DFT results

Task: estimate the r2SCAN+U result for Ba4 Cu2 O9 Sc2 (space group Fmmm, #69).
Answer: total magnetic moment per atom 0.00 Bohr magnetons per atom

Q: What does r2SCAN meta-GGA give for Y3C12P2 (space group P-3m1) (spin-orbit: if heavy)?
A: The electron-phonon resistivity at 300 K along the direction of highest conductivity is 11.86 μΩ·cm, the resistivity anisotropy ρ_max/ρ_min is 2.57, the phonon contribution to the resistivity at 77 K from Ziman's formula with the r2SCAN functional and any spin-orbit coupling (SOC) correction is 1.79 μΩ·cm, the relative increase in electron-phonon resistivity with temperature at 300 K in r²SCAN (spin-orbit correction included, if any) is 0.448 % per K, the electron Drude lifetime τ_D at T = 300 K from r2SCAN, with spin–orbit correction if any is 20.2 fs and the ħω_p (r2SCAN, incl. any SOC correction) is 4.03 eV.

Task: estimate the r2SCAN meta-GGA result for Ge1 O8 Th1 Zr2 (space group Cm, #8).
Answer: mean atomic volume 12.2 Å³ per atom

Q: What does Meep, on r2SCAN give for Bi2O2Te (bismuth oxytelluride) (space group I4/mmm, #139) (gap: own, wavelength: 365, period: 100, width: 30, height: 150)?
A: The 365 nm extinction ratio as a wire-grid polarizer is 41.3 dB and the TM transmittance of the wire-grid polarizer at 365 nm is 62 %.

Task: estimate the r2SCAN+rVV10 result for the (100) facet of ordered Hg0.5Cd0.5Te (space group Cmmm, #65).
Answer: E_surf 0.27 J/m^2

Q: What does r2SCAN meta-GGA give for orthorhombic Gd2TiO5?
A: The mean atomic volume is 13.9 Å³ per atom.

Task: estimate the HSE06 hybrid DFT result for C1 Ca2 Mg2 N4 (space group R-3m, #166).
Answer: theoretical energy band gap 4.06 eV

Task: estimate the r2SCAN meta-GGA result for Be4 H21 Si11 (space group P-1, #2).
Answer: mass per unit volume 1.03 g/cc, E_hull (compound itself excluded from the hull) 36 meV per atom and E_coh 3.21 eV/atom

Q: What does r2SCAN meta-GGA give for the (212) facet of Ru1 Ta3 (space group P4/mmm, #123)?
A: The E_surf is 3.10 J/m^2.

Task: estimate the r2SCAN meta-GGA result for NaRhGeO4 (space group P4122).
Answer: mean atomic volume 11.3 Å³ per atom

Q: What does an independent-particle absorption spectrum (r2SCAN, shifted to HSE06's gap) give for O9 Sr1 V3 (space group C222_1, #20)?
A: The threshold energy hν for an absorption coefficient of 1 per micron is 1.61 eV, the IPA birefringence Δn(0) in the static limit is 0.717, the polarization-dependent absorption edge shift is 0.17 eV, the n(0) (IPA) is 2.19, the high-frequency dielectric constant ε_∞ in the independent-particle approximation is 4.80 and the theoretical maximum solar cell efficiency for a film 50 nm thick is 15.7 %.

Task: estimate the r2SCAN+rVV10 result for Bi1 Ga1 Ge2 Te6 (space group R3, #146) (temperature: 300).
Answer: largest eigenvalue of κ_lat (r2SCAN, phonon BTE, T = 300 K) 1.45 W/(m·K), isotropic average of the lattice thermal conductivity tensor at 300 K without isotopic disorder (phonon Boltzmann equation, r2SCAN meta-GGA) 1.15 W/(m·K), four-phonon (4ph) share of scattering among the phonons responsible for heat transport at 300 K from the Peierls–Boltzmann equation in r2SCAN 5.0 %, r2SCAN BTE mean free path Λ_50 at 50% thermal conductivity accumulation at 300 K 42.0 nm, r2SCAN phonon thermal conductivity in the a direction at 300 K from Boltzmann transport theory 1.45 W/(m·K) and BTE-calculated b-direction phonon thermal conductivity κ_ph at 300 K in r2SCAN 1.45 W/(m·K)